Hf3Ru3As2P [P3], Sb substituting for As (next to 3 Hf and 6 Ru), 1 in 6 by DFT (PBEsol) => cell parameter a 6.462 Å, length of lattice vector c 3.918 Å, average bond length at the dopant site (9 nearest neighbors) 2.687 Å, lattice volume change on a per-atom basis 1.808 %
Ta2N [P-31m], neutral Ta interstitial, 27-atom cell, N-rich by DFT (PBE) => energy of formation 11.24 eV
TiZrNTe2, Sb replacing Zr (SbZr) in a sheet, on 1 of 7 sublattice sites by r2SCAN+D3(BJ) => density of states within about 0.4 eV of the Fermi energy 0.413 states/eV per atom
α-quartz SiO2 (0001) surface, film 9.1 angstroms in thickness by r2SCAN meta-GGA => calculated energy band gap 4.41 eV; vs lab value: bulk SiO2 (quartz, P3121): band gap = 9.0 eV (approximate)
BiSbSe3 [R3m], sheet, 2 layers by PBE+D3(BJ) (remark: doubtful) => IP 5.35 eV
hafnium carbide HfC [P63mc, hexagonal] by DFT (PBEsol) => V/N 14.2 Å³/atom
WMoN2 [P3m1], (11-20) surface, 5.6 Å film by DFT (PBE) => density of states within about 0.2 eV of the Fermi energy 0.540 states/eV per atom
InGaSSe [Cm, monoclinic] by PBE0@PBE => calculated energy band gap 2.09 eV
Ga5P2As2Sb (11-20) surface [R3m, rhombohedral], film 6.1 angstroms in thickness by PBE+D3 => conduction band minimum below the vacuum level 4.70 eV
MgCuClBr3 [Cm, monoclinic], freestanding sheet, number of layers: 2 by PBE+D3(BJ) => density of states within about 0.2 eV of the Fermi energy 0.387 states/eV per atom, near-E_F spin polarization -51.75 %, highest spin moment of any atom 0.414 μ_B
hafnium tungsten nitride HfWN2 [P-6m2, hexagonal] by DFT (PBE) => Debye temperature Θ_D from the average sound velocity 536.8 K
NaPF6 (001) surface [Fm-3m, cubic], film 7.8 angstroms in thickness by DFT (PBEsol) => conduction band minimum below the vacuum level 2.32 eV
magnesium zinc oxide MgZn7O8 [Amm2, orthorhombic], Ag replacing Zn (AgZn) (site 3 of 4), on 1 of 14 sublattice sites by HSE06 hybrid DFT => calculated max. energy gap near E_F 1.415 eV, calculated ε(lowest unoccupied) − ε(highest occupied) 0.000 eV, total magnetic moment per cell 1 μ_B, highest spin moment of any atom 0.286 μ_B
TaVRu2 [P4/mmm] by r2SCAN meta-GGA => V/N 14.6 Å³/atom
antifluorite Ir2P (111) surface, film 16.1 angstroms in thickness by PET-OMat-S (machine-learned potential) => surface energy per unit area 1.92 J m-2
rock salt TiN (110) surface, film 10.3 angstroms in thickness by DFT-LDA => density of states within about 0.2 eV of the Fermi energy 0.444 states/eV per atom
LiAgH3 [R3c] by DFT (PBE) => density of states within about 0.2 eV of the Fermi energy 0.111 states/eV per atom
Ti4CN3 (010) surface [C2/m, monoclinic], film 6.0 angstroms in thickness by DFT-LDA => E_vac − E_F 3.82 eV
Ag2NiSn intermetallic [P4/nmm, tetragonal], (100) facet, film 8.3 angstroms in thickness by DFT (PBEsol) => surface energy per unit area 1.10 J m-2
Si4GeC3 [P-43m, cubic], neutral vacant Ge site (VGe), 32-atom supercell, referenced to the pure elements by PET-OMAD-S (machine-learned potential) => energy of formation 0.90 eV
γ-InSe [R3m, rhombohedral], S replacing Se (SSe) (site 1 of 2), on 1 of 14 sublattice sites by r2SCAN+rVV10 => energy of substitution -0.17 eV
Pt3TeS3Se2 [Cm], Fe substituting for Pt (next to 3 S, 1 Se and 2 Te), 1 in 9 by SevenNet-0 (machine-learned potential) (remark: doubtful: it includes the strain energy of another functional's geometry) => energy of substitution 0.07 eV
Sn3GeO8 [I-42m, tetragonal] by DFT (PBE) => mass per unit volume 6.810 g/cm3, average nearest-neighbor distance 1.955 Å, cell parameter a 5.005 Å, length of lattice vector c 10.84 Å, mean bond length at the Sn site for 4-fold coordination 2.087 Å
NaPd3 intermetallic [I4/mmm, tetragonal], Au replacing Pd (AuPd) (site 1 of 2), on 1 of 24 sublattice sites by PET-OMat-S (machine-learned potential) => energy of substitution -0.40 eV
tungsten molybdenum telluride WMo3Te8 [P-6m2, hexagonal], neutral Mo on the Te site (MoTe) (site 4 of 4), 36-atom supercell, referenced to the pure elements by PET-OMat-S (machine-learned potential) (remark: doubtful: it includes the strain energy of another functional's geometry) => energy of formation 3.95 eV
In3PAsSb (010) surface [Cm, monoclinic], film 6.5 angstroms in thickness by r2SCAN meta-GGA => average nearest-neighbor distance 2.612 Å, slab thickness between the outermost nuclei 5.142 Å, minimum interatomic distance 2.521 Å
Mg3ZnCd2Te6 [P31m] by DFT (PBEsol) => effective mass of electrons 0.11 m0
indium gallium selenide In3GaSe4 [Cm, monoclinic], freestanding sheet, 1L by PBE+D4 (remark: doubtful) => IP 5.96 eV
rutile IrO2 (100) surface, film 11.4 angstroms in thickness by DFT (PBE) => surface energy per unit area 1.94 J m-2
tantalum tungsten molybdenum sulfide TaWMo2S8 [P-6m2, hexagonal] by DFT-LDA (remark: doubtful) => density of states within about 0.4 eV of the Fermi energy 0.176 states/eV per atom
SnSi2Ge [P3m1] by PET-OMat-S (machine-learned potential) => V/N 24.9 Å³/atom
NbCo2 intermetallic [Fd-3m, cubic], Pt replacing Co (PtCo), on 1 of 16 sublattice sites by DFT (PBEsol) => cell parameter a 6.684 Å, average bond length at the dopant site (6 nearest neighbors) 2.442 Å, lattice volume change on a per-atom basis 2.154 %